Formula, Space group, Case, Functional, Computed E_gap [eV]
CsCdClI₂, Pmmm, "(010) biaxial strain, ε = +1%", HSE06@PBE, 2.52